Ba4LaNb3O12 (Fmm2, #42) was studied in r2SCAN meta-GGA, where its mean atoms-in-molecules (AIM) basin volume for Ba equals 23.1 Å³, its mean atoms-in-molecules (AIM) basin volume for La equals 16.6 Å³, its mean atoms-in-molecules (AIM) basin volume for Nb equals 9.9 Å³ and its mean atoms-in-molecules (AIM) basin volume for O equals 13.8 Å³.

Within r2SCAN+rVV10, SiAs2Te4 (R-3m) is found to have a mean atoms-in-molecules (AIM) basin volume for Si of 17.7 Å³, a mean atoms-in-molecules (AIM) basin volume for As of 20.9 Å³ and a mean atoms-in-molecules (AIM) basin volume for Te of 32.0 Å³.

Within r2SCAN meta-GGA, DyIr3B2 (P6/mmm, #191) is found to have a mean atoms-in-molecules (AIM) basin volume for Dy of 14.5 Å³, a mean atoms-in-molecules (AIM) basin volume for Ir of 17.2 Å³ and a mean atoms-in-molecules (AIM) basin volume for B of 6.9 Å³.

Within r2SCAN+U, NaMnSi2O6 pyroxene is found to have a mean atoms-in-molecules (AIM) basin volume for Na of 7.8 Å³, a mean atoms-in-molecules (AIM) basin volume for Mn of 7.8 Å³, a mean atoms-in-molecules (AIM) basin volume for Si of 2.8 Å³ and a mean atoms-in-molecules (AIM) basin volume for O of 14.2 Å³.

SrYPd10 (Pmmm, #47) was studied in r2SCAN meta-GGA, where its mean atoms-in-molecules (AIM) basin volume for Sr equals 17.8 Å³, its mean atoms-in-molecules (AIM) basin volume for Y equals 15.7 Å³ and its mean atoms-in-molecules (AIM) basin volume for Pd equals 18.4 Å³.

Within r2SCAN+rVV10, dipotassium tetrachlorozincate (K2ZnCl4) (Pnma, #62) is found to have a mean atoms-in-molecules (AIM) basin volume for K of 21.7 Å³, a mean atoms-in-molecules (AIM) basin volume for Zn of 12.2 Å³ and a mean atoms-in-molecules (AIM) basin volume for Cl of 33.8 Å³.

TlMnSn2Cl8 (P-1, #2) was studied in r2SCAN+U+rVV10, where its mean atoms-in-molecules (AIM) basin volume for Tl equals 31.1 Å³, its mean atoms-in-molecules (AIM) basin volume for Mn equals 9.7 Å³, its mean atoms-in-molecules (AIM) basin volume for Sn equals 24.5 Å³ and its mean atoms-in-molecules (AIM) basin volume for Cl equals 28.8 Å³.

La2In3Sn3 (Pmmm, #47) was studied in r2SCAN meta-GGA, where its mean atoms-in-molecules (AIM) basin volume for La equals 23.4 Å³, its mean atoms-in-molecules (AIM) basin volume for In equals 27.2 Å³ and its mean atoms-in-molecules (AIM) basin volume for Sn equals 30.2 Å³.

Tl3Sr2PaO6 (C2/m, #12) was studied in r2SCAN meta-GGA, where its mean atoms-in-molecules (AIM) basin volume for Tl equals 27.6 Å³, its mean atoms-in-molecules (AIM) basin volume for Sr equals 17.1 Å³, its mean atoms-in-molecules (AIM) basin volume for Pa equals 15.7 Å³ and its mean atoms-in-molecules (AIM) basin volume for O equals 15.2 Å³.

Within r2SCAN+rVV10, CsUS3 (P63/mmc, #194) is found to have a mean atoms-in-molecules (AIM) basin volume for Cs of 39.1 Å³, a mean atoms-in-molecules (AIM) basin volume for U of 18.4 Å³ and a mean atoms-in-molecules (AIM) basin volume for S of 34.0 Å³.

trizinc diarsenate (Zn3(AsO4)2) (P21/c, #14) was studied in r2SCAN meta-GGA, where its mean atoms-in-molecules (AIM) basin volume for Zn equals 9.9 Å³, its mean atoms-in-molecules (AIM) basin volume for As equals 7.5 Å³ and its mean atoms-in-molecules (AIM) basin volume for O equals 14.4 Å³.

Within r2SCAN meta-GGA, Ca3Cu (P4/mmm, #123) is found to have a mean atoms-in-molecules (AIM) basin volume for Ca of 28.7 Å³ and a mean atoms-in-molecules (AIM) basin volume for Cu of 41.1 Å³.

Within r2SCAN meta-GGA, GaNbF6 (P312, #149) is found to have a mean atoms-in-molecules (AIM) basin volume for Ga of 24.1 Å³, a mean atoms-in-molecules (AIM) basin volume for Nb of 8.5 Å³ and a mean atoms-in-molecules (AIM) basin volume for F of 16.9 Å³.

Ba2PtAuAl4 (Amm2) was studied in r2SCAN meta-GGA, where its mean atoms-in-molecules (AIM) basin volume for Ba equals 29.3 Å³, its mean atoms-in-molecules (AIM) basin volume for Pt equals 39.4 Å³, its mean atoms-in-molecules (AIM) basin volume for Au equals 37.4 Å³ and its mean atoms-in-molecules (AIM) basin volume for Al equals 16.0 Å³.

BaEuAu2 (Pmn21, #31) was studied in r2SCAN meta-GGA, where its mean atoms-in-molecules (AIM) basin volume for Ba equals 29.1 Å³, its mean atoms-in-molecules (AIM) basin volume for Eu equals 22.6 Å³ and its mean atoms-in-molecules (AIM) basin volume for Au equals 34.5 Å³.

NaCuUSe4 (P21/m, #11) was studied in r2SCAN meta-GGA, where its mean atoms-in-molecules (AIM) basin volume for Na equals 10.6 Å³, its mean atoms-in-molecules (AIM) basin volume for Cu equals 13.9 Å³, its mean atoms-in-molecules (AIM) basin volume for U equals 19.8 Å³ and its mean atoms-in-molecules (AIM) basin volume for Se equals 30.9 Å³.